First-principles data

[PBE] Na7Bi3 (I4/m): enthalpy of formation = -0.33 eV per atom
[r2SCAN+D4] As4O2S3 (P21/m): calculated density = 3.58 g/cm³, energy relative to the most stable decomposition products = 47 meV atom⁻¹